{"formula": "the reaction SiHI2* → SiHI* + I* on Si-terminated HfSi(210) (axes b < c < a)", "xc": "r²SCAN+rVV10//rev-vdW-DF2", "remark": "the same calculation in rev-vdW-DF2 missed its lab check; an adsorbate has partly split", "E_a from the adsorbed reactant [eV]": 0.09}
{"formula": "fifth intermediate in the aqueous cleavage of the Si-N bond of SiF2-NH in the ring SiF2NH(SiH2NH) (a cluster model of silicon nitride) by water (helped by H3PO4)", "case": "3 further explicit waters, etchant at 1 mol/L, associative path; at this point: adduct", "xc": "B3LYP-D4/C-PCM", "silicon–nitrogen separation along the bond to the leaving group [Å]": 1.988}
{"formula": "(100) germanium with a 2×1 dimer reconstruction and every dimer atom singly F-terminated", "case": "etch step (*Ge)GeF3 + HCl(g) → *GeH + GeClF3(g) (HCl breaking the last Ge-Ge back bond; once the site has reacted with 2 F2), supercell cross-section 1.28 nm²", "xc": "HSE06-D3(BJ)//r²SCAN+rVV10 with a ωB97M-V cluster correction", "remark": "not checked against measurements; a better way to the gas may need less; may include the relief of strain in an etched pit; other bonds change too", "desorption energy of the gas-phase product [eV]": 0.59}
{"formula": "rearranged amorphous Si3N4 with NH2 and NH groups", "case": "one impact of a neutral 25 eV H atom, normal impact, aimed 0.1 Å from the top Si atom, perpendicular distances of the path 0.60 Å to H 0.7 Å above the top and 0.66 Å to N level with the top, slab temperature 0 K, depth zero at the host's highest atom, positive into the slab, negative above", "xc": "r²SCAN molecular dynamics", "remark": "one trajectory, not a mean; a learned potential made the glass", "increase in potential energy at t = 5.9 fs [eV]": 5.18, "increase in potential energy at t = 7 fs [eV]": 8.69, "increase in potential energy at t = 11.2 fs [eV]": 2.77, "increase in potential energy at t = 15.5 fs [eV]": 16.95, "increase in potential energy at t = 15.7 fs [eV]": 18.69, "increase in potential energy at t = 18.1 fs [eV]": 1.81}
{"formula": "reaction CH3OH* → CH3* + OH* on Rh(211) precovered with 1.7 hfac per nm²", "case": "1.78 nm² cell, hfac: hexafluoroacetylacetonate", "xc": "r²SCAN+rVV10//rev-vdW-DF2", "remark": "not checked against measurements; the layer has a lower arrangement that the search missed; the search may have missed a lower arrangement of the layer; the slab's lower magnetic state isn't used", "ΔE of reaction with adsorbates at infinite separation [eV]": -0.68}
{"formula": "clean In2O3(111) (bixbyite, space group Ia-3)", "case": "surface O atom (bonded to 3 In, and to Hf of the adsorbate; 0.2 Å above the adsorbate-free surface's top heavy atom) beside intact adsorbed HfCl4, coverage = 0.56/nm2", "xc": "HSE06 ΔSCF on r²SCAN+rVV10 geometries", "remark": "its lab check passed, but had no case like this; partly dissociated, with a bond stretched by over 18%; at best metastable, as a reacted form is lower", "O 1s core ionization energy (relative to the vacuum level of the surface with no adsorbate, calibrated using one experimental peak) [eV]": 535.59, "O 1s CLS relative to the substrate component [eV]": 0.68}
{"formula": "surface step SiH4* + Cl* → SiH3* + HCl* on the Si-terminated Mo3Si(110) surface carrying 8.9 preadsorbed Cl per nm²", "case": "cell cross-section 1.35 nm^2", "xc": "optB88-vdW//rev-vdW-DF2", "remark": "the same calculation in rev-vdW-DF2 missed its lab check on clean surfaces' barriers; the layer rearranges into a higher form than its reference, and a lower one may exist; it binds differently on the clean surface", "transition-state energy relative to that on the clean surface, both referenced to the gas phase [eV]": 3.23}
{"formula": "the reaction Cu(hfac)(cod)* + H* → Cu(cod)* + Hhfac* on Al/Cu-terminated η2-CuAl(001) (axes b < c < a)", "case": "Hhfac: hexafluoroacetylacetone (enol), cod: 1,5-cyclooctadiene, hfac: hexafluoroacetylacetonate", "xc": "r²SCAN+rVV10//rev-vdW-DF2", "remark": "this method puts whole depositions too far uphill; an adsorbed state has a lower form, perhaps behind a barrier", "ΔE of reaction with adsorbates at infinite separation [eV]": -0.56}